With GGA-PBE, we obtain for Li3Te4TaO12 in P1, no. 1 (-0.75% (001) biaxial strain) an orientationally averaged effective hole mass (harmonic average) of 2.696 m_e, a strain energy of 0.334 meV atom⁻¹ and an average of the two in-plane principal stresses (tension taken as positive) of -0.304 GPa.